{"formula": "bare TiN(100)", "case": "reaction MoO2Cl2 → MoO2Cl* + Cl* at a full inhibitor layer of iodoethane (bound by EtI → C2H5* + I*; 1.7 per nm²), less one molecule per cell,, 1.78 nm² cell", "xc": "r²SCAN+rVV10", "remark": "not checked against measurements; an unconfirmed saddle; its electronic state is in doubt", "apparent barrier (transition state vs. separated reactants) [eV]": -3.26, "E_a from the adsorbed state [eV]": 1.27, "shift of the transition-state energy by the inhibitor, inhibited less uninhibited surface, each at its best site [eV]": 0.69}